First-principles data

When NaTl2CaCl5 in Cmc21 is calculated with r2SCAN+rVV10, the average Bader charge of Na is 0.87 e, the average Bader charge of Tl is 0.75 e, the average Bader charge of Ca is 1.60 e and the average Bader charge of Cl is -0.79 e.